DFT results

gaseous ZrCl4(PH3), name: tetrachloro(phosphine)zirconium by B2GP-PLYP-D3(BJ)//ωB97X-D3(BJ) (remark: not checked against measurements) -> vertical IP 10.40 eV, AIE 9.65 eV, EA_vert 0.93 eV, EA (adiabatic) 1.41 eV, E(neutral) − E(anion) at the anion's equilibrium geometry 1.82 eV
a-In–Ga–Zn–O with cation ratio In:Ga:Zn = 2:1:2, O atom (bonded to 1 In, 1 Ga and 1 Zn; 3.28 Å from the defect) at an O vacancy (charge 0; the missing O was bonded to 1 In, 1 Ga and 1 Zn; nearest metals Ga at 1.6 Å, Zn at 1.6 Å, In at 2.0 Å, In at 3.5 Å and Ga at 3.6 Å) by LAK on r2SCAN geometries (remark: such values missed their lab check; a learned potential made the glass; the sign means little, as η is near 1) -> ¹⁷O quadrupole coupling constant (C_Q) 3.60 MHz
gaseous SiF3(OEt), name: ethoxytrifluorosilane by r2SCAN-D4//ωB97X-D3(BJ) (remark: not checked against measurements; the ion is at best metastable; a dipole-bound anion wouldn't show in this basis) -> EA (adiabatic) -0.57 eV
a single Ir adatom at a B step (with a triangular microfacet) of Ru(0001) by transition-state theory on r2SCAN+rVV10 with PBEsol's prefactor (remark: this method missed its lab check on barriers; the program warned about an electronic state; the slab's magnetism may be an artefact) -> per-path rate constant for adatom hopping on the terrace at 25 °C 170 s⁻¹, per-path rate constant for adatom hopping on the terrace at 100 °C 19000 s⁻¹, per-path rate constant for adatom hopping on the terrace at 250 °C 4.2e+06 s⁻¹, per-path rate constant for adatom hopping on the terrace at 400 °C 8.3e+07 s⁻¹
alpha-quartz SiO2 (space group P3221), interstitial F next to interstitial H, charge 0, C1 symmetry, local vibrational mode: the highest of 3, mainly a stretch of O-H by DFT (r2SCAN) -> ω$_{harm}$ 3670 cm⁻¹, harmonic wavenumber for a supercell of 72 lattice sites with single-k-point sampling 3639 cm⁻¹, harmonic frequency with the defect's H replaced by D 2673 cm⁻¹, harmonic LVM frequency with one ¹⁶O located 0.97 Å from the defect H replaced by ¹⁸O 3659 cm⁻¹
the reaction SiCl2SiCl3* → SiCl3* + SiCl2* on Si-terminated tetragonal MoSi2(112) precovered with 3.2 CH per nm², 1.24 nm² cell by RPBE//rev-vdW-DF2 (remark: not checked against measurements; the surface itself rearranges) -> energy change of the surface reaction, each species adsorbed on its own -0.80 eV
bare m-HfO$_{2}$(001) in a rearranged geometry after 1:2 exchange of oxygen for fluorine at 8.5 O sites/nm², reaction O(surface) + 2 HF(g) → 2 F(surface) + H2O(g), 1.05 nm² slab cell by r2SCAN+rVV10 (remark: not checked against measurements; a rebuilt layer, which a real surface needn't reach) -> mean ΔE$_{rxn}$ from zero up to this coverage -2.17 eV, mean energy change of the reaction on going from 5.7 nm⁻² to this coverage -1.52 eV
β-Ga2O3 (space group C2/m), P on O's site, threefold (two tetrahedral Ga neighbors) O site, charge -1, P relaxed off the site, no free-carrier scattering, 1e20 defects/cm³ by HSE06 (partly with r2SCAN force constants) + T-matrix and Boltzmann transport (remark: the same calculation in r2SCAN missed its lab check on dopants that give free carriers; the defect's scattering is probably a little low; the longest shear waves are probably too slow) -> mean defect scattering rate of 1 THz phonons 1.8 ns⁻¹